Computed values

Formula	Space group	Case	Theory	Remark	Surface energy γ [J/m²]
Mg2C	Fm-3m	(111) surface, 12.5 Å film	WC	doubtful: it includes the strain energy of another functional's geometry	0.94
AsCrPd (10-10)	P-62m	16.8 Å thin film	GGA-PBEsol	-	1.27
Au4Cu4Ge (001)	I4/mmm	3.8 Å thin film	GGA-PBEsol	-	1.31
Co2Fe3Ni3 (110)	P4mm	8.6 Å thin film	GAM	doubtful: it includes the strain energy of another functional's geometry	2.29
AgCuSb	P4/nmm	(100) surface, 12.5 Å film	DFT-LDA	doubtful: it includes the strain energy of another functional's geometry	0.92
delafossite copper(I) aluminate (11-20)	R-3m	7.1 Å thin film	PET-OMat-S (machine-learned potential)	-	1.33
AlBiPt2Zr2 (110)	I-42d	4.5 Å thin film	vdW-DF3-opt2	doubtful: it includes the strain energy of another functional's geometry	1.67
FeSiU (010)	Pnma	3.8 Å thin film	MACE-MPA-0 (machine-learned potential)	-	1.60
Ir5Ru (110)	P4/mmm	5.7 Å thin film	HSE06 hybrid DFT	doubtful: it includes the strain energy of another functional's geometry	3.48
PdRh4 (001)	Immm	13.5 Å thin film	HSE06 hybrid DFT	doubtful: it includes the strain energy of another functional's geometry	2.56
NiCu5	P-3m1	(11-20) surface, 3.8 Å film	r2SCAN+rVV10	doubtful: it includes the strain energy of another functional's geometry	2.23
Cd6SSe5	P31m	(10-10) surface, 12.8 Å film	HSE06 hybrid DFT	-	0.28
Ag3Al2Ga (010)	Pmmn	17.5 Å thin film	optB86b-vdW	doubtful: it includes the strain energy of another functional's geometry	1.12
LaO6OsRb2 (110)	Fm-3m	9.0 Å thin film	r2SCAN meta-GGA	-	0.84
In3Ir2Mg3Pd (10-10)	P-62m	19.9 Å thin film	PET-OMat-S (machine-learned potential)	-	1.09
Ag2GaSiSr (100)	I4mm	4.4 Å thin film	GGA-PBEsol	-	0.98
NbSiSb	P4/nmm	(101) surface, 9.9 Å film	PET-MAD-S 1.6 (machine-learned potential)	-	1.65
Ag2In	Cmcm	(001) surface, 4.8 Å film	r2SCAN meta-GGA	-	0.68
FeNi5 (010)	Cmmm	5.2 Å thin film	HSEsol	doubtful: it includes the strain energy of another functional's geometry	2.32
Co2Ir3 (10-11)	R-3m	9.2 Å thin film	GGA-PBEsol	-	3.10
CrIr3 (111)	Pm-3m	4.4 Å thin film	r2SCAN meta-GGA	doubtful	2.51
Sc2Se	Pnma	(100) surface, 10.8 Å film	HSE06 hybrid DFT	doubtful: it includes the strain energy of another functional's geometry	0.85
Ca3CrN3 (001)	Cmcm	5.0 Å thin film	DFT-LDA	doubtful: it includes the strain energy of another functional's geometry	1.13
FeHfMnSi2 (100)	I-4m2	7.4 Å thin film	GGA-PBEsol	-	2.65